{"formula": "gas-phase dissociation SiCpF3 → SiCpF2 + F", "xc": "ωB97M-V//ωB97X-D3(BJ)", "remark": "not checked against measurements", "bond dissociation energy at 0 K [eV]": 6.99}
{"formula": "YCl3(NH3) → YCl2(NH3) + Cl (gas phase)", "xc": "CCSD(T)//ωB97X-D3(BJ)", "remark": "not checked against measurements", "bond dissociation energy at 0 K [eV]": 5.69}
{"formula": "gas-phase dissociation GeF(dmamp) → Ge(dmamp) + F", "case": "dmamp: 1-dimethylamino-2-methyl-2-propoxo", "xc": "ωB97M-V//ωB97X-D3(BJ)", "remark": "not checked against measurements", "bond dissociation energy at 0 K [eV]": 5.78}
{"formula": "BF3(NH3) → BF2(NH3) + F (gas phase)", "xc": "B2GP-PLYP-D3(BJ)//ωB97X-D3(BJ)", "remark": "not checked against measurements", "bond dissociation energy at 0 K [eV]": 7.32}
{"formula": "the gas-phase dissociation MgCpH → MgH + Cp", "xc": "PBE0-D3(BJ)//ωB97X-D3(BJ)", "remark": "not checked against measurements", "bond dissociation energy at 0 K [eV]": 3.53}
{"formula": "gas-phase dissociation SnMeI → SnMe + I", "xc": "B2GP-PLYP-D3(BJ)//ωB97X-D3(BJ)", "remark": "not checked against measurements", "bond dissociation energy at 0 K [eV]": 2.87}
{"formula": "gas-phase dissociation Zr(OMe)4(OH2) → Zr(OMe)4 + H2O", "xc": "PBE0-D3(BJ)//ωB97X-D3(BJ)", "remark": "not checked against measurements", "bond dissociation energy at 0 K [eV]": 0.34}
{"formula": "GeCl(OH)2 → Ge(OH)2 + Cl (gas phase)", "xc": "r²SCAN-D4//ωB97X-D3(BJ)", "remark": "not checked against measurements", "bond dissociation energy at 0 K [eV]": 2.07}
{"formula": "CFBrI2 → CFI2 + Br (gas phase)", "xc": "ωB97M-V//ωB97X-D3(BJ)", "remark": "not checked against measurements", "bond dissociation energy at 0 K [eV]": 2.43}
{"formula": "the gas-phase dissociation VO(OiPr)2 → V(OiPr)2 + O", "xc": "PBE0-D3(BJ)//ωB97X-D3(BJ)", "remark": "not checked against measurements", "bond dissociation energy at 0 K [eV]": 5.73}
{"formula": "the gas-phase dissociation SiH2(SMe2) → SiH(SMe2) + H", "xc": "CCSD(T)//ωB97X-D3(BJ)", "remark": "not checked against measurements", "bond dissociation energy at 0 K [eV]": 3.24}
{"formula": "the gas-phase dissociation tmeda → CH2NMe2 + CH2NMe2", "case": "parent molecule: tetramethylethylenediamine", "xc": "r²SCAN-D4//ωB97X-D3(BJ)", "remark": "not checked against measurements", "bond dissociation energy at 0 K [eV]": 2.66}
{"formula": "gas-phase dissociation InMe(OSiH3) → In(OSiH3) + CH3", "xc": "B2GP-PLYP-D3(BJ)//ωB97X-D3(BJ)", "remark": "not checked against measurements", "bond dissociation energy at 0 K [eV]": 0.44}
{"formula": "gas-phase dissociation MoMeCl3 → MoCl3 + CH3", "xc": "CCSD(T)//ωB97X-D3(BJ)", "remark": "not checked against measurements", "bond dissociation energy at 0 K [eV]": 2.25}
{"formula": "WCl2Br3 → WCl2Br2 + Br (gas phase)", "xc": "PBE0-D3(BJ)//ωB97X-D3(BJ)", "remark": "not checked against measurements", "bond dissociation energy at 0 K [eV]": 2.13}
{"formula": "gas-phase dissociation SiF3(hfac) → SiF2(hfac) + F", "case": "hfac: hexafluoroacetylacetonato", "xc": "ωB97M-V//ωB97X-D3(BJ)", "remark": "not checked against measurements", "bond dissociation energy at 0 K [eV]": 4.46}